Calculated properties

According to r2SCAN+rVV10, a neutral Se-on-Pd antisite defect in orthorhombic PdSe₂ (Pbca) (24-atom supercell) has an average outward displacement of the defect's nearest neighbors of 0.142 Å and a maximum host-atom displacement Δr_max of 0.144 Å.
At the DFT (r2SCAN) level, a (100) slab of tetragonal CoCu₂ (I4/mmm) (4.9 Å thick) shows an electron work function of 4.4 eV.
According to DFT (LDA), rhombohedral V₆BiSb₃ (R3m) has a ΔEf of -0.1 eV/atom.
According to HSE06@PBE, a slab cut parallel to the (10-10) plane of LiCl (approximately 14 Å thick, with Br on the outermost Cl sites) has an electron affinity χ of 1.8 eV.
According to DFT-PBE, a neutral C-on-Al antisite in Ti4CdAlC2 (P-6m2) (32-atom cell, from the pure elements) has a ΔEf of 3.4 eV.
According to PET-OMAD-S+D3(BJ) (machine-learned potential), a neutral Ga-on-Sb antisite (next to 3 Al and 1 Ga) in GaAlSb2 (R3m) (28-atom cell, from the pure elements) has a ΔEf of 1.8 eV.
At the DFT (r2SCAN) level, monoclinic Li₂Nb₂N₃F₃ (C2) shows a me* of 1.55 mₑ.
At the DFT-PBEsol level, a neutral native Te interstitial in wurtzite CdTe (36-atom cell, Cd-rich growth conditions) shows a ΔEf of 2.4 eV.